First-principles data

Crystal, Symmetry, Method, Result
Hf2ZrFe2Pd2As4, Pm, DFT (r2SCAN), 4d orbital population per Pd atom (occupied states) 9.2; barycentre of the filled part of the Pd 4d band referenced to the Fermi energy -3.71 eV; 4s orbital population per As atom (occupied states) 1.5; barycentre of the filled part of the As 4s band referenced to the Fermi energy -12.14 eV; 4p orbital population per As atom (occupied states) 3.8; barycentre of the filled part of the As 4p band referenced to the Fermi energy -4.22 eV
orthorhombic Ba₂GaSnS₅, No. 36, r2SCAN+rVV10, 5p orbital population per Ba atom (occupied states) 6.0; barycentre of the filled part of the Ba 5p band referenced to the Fermi energy -13.07 eV; 4s orbital population per Ga atom (occupied states) 1.0; barycentre of the filled part of the Ga 4s band referenced to the Fermi energy -8.37 eV; 4p orbital population per Ga atom (occupied states) 1.7; 5s orbital population per Sn atom (occupied states) 1.5
triclinic Tl₂(IO₃)₃, No. 2, DFT (r2SCAN), 6s orbital population per Tl atom (occupied states) 1.6; centroid of the occupied Tl 6s PDOS (E_VBM = 0) -2.69 eV; 6p orbital population per Tl atom (occupied states) 0.6; centroid of the occupied Tl 6p PDOS (E_VBM = 0) -3.30 eV; 5p orbital population per I atom (occupied states) 2.2; centroid of the occupied I 5p PDOS (E_VBM = 0) -5.21 eV
In4P6N12S, Cm, DFT (r2SCAN), 2p orbital population per N atom (occupied states) 4.1; centroid of the occupied N 2p PDOS (E_VBM = 0) -5.55 eV; 3p orbital population per S atom (occupied states) 4.6; centroid of the occupied S 3p PDOS (E_VBM = 0) -3.76 eV